HISS+SOC gives Pt2Cu2AsPS4 in Cm (at a pressure of 8 GPa) a calculated band gap of 1.14 eV.
HSE06+D3(BJ) predicts that TaSnS2Se2 in P3m1 has a volume of 20.9 Å³/atom.
r2SCAN meta-GGA predicts that ordered Cs0.5K0.5InPb in P4mm (remark: without LO-TO splitting) has a top optical phonon of 127 cm-1.
SCAN predicts that TaMnFeSn in F-43m has a hole mass (harmonic mean over directions) of 0.512 m_e.